Q: What does PBEsol+SOC give for FrNa₃I₄ (francium sodium iodide) [#65] (remark: doubtful: it includes the strain energy of another functional's geometry)?
A: The formation energy is -1.4 eV/atom.